Calculated properties

hybrid DFT (HSE06) gives the (Mg_Si + Mg_Si) complex in alpha-quartz silicon dioxide [No. 154] (charge -1, spin 1/2, about C1 symmetry, nucleus: Mg with 4 O at 1.84 to 2.20 Å, part of the defect, 4.64 Å from the atom with the most spin) a quadrupole coupling eQVzz/h of ²⁵Mg of 13.2 MHz, a field-gradient asymmetry η of 0.73 and a net spin on the atom (in its Voronoi cell) of 0.000 electrons. hybrid DFT (HSE06) predicts that the (Mg_Hf + W_Hf) complex in monoclinic hafnium dioxide [No. 14] (charge -2, spin 1, about C1 symmetry, nucleus: Mg with 6 O at 2.03 to 2.25 Å, part of the defect, 3.16 Å from the atom with the most spin) has a quadrupole coupling eQVzz/h of ²⁵Mg of 3.70 MHz, a field-gradient asymmetry η of 0.09, a net spin on the atom (in its Voronoi cell) of 0.002 electrons and a net s spin on the atom (in its PAW sphere) of 0.001 electrons.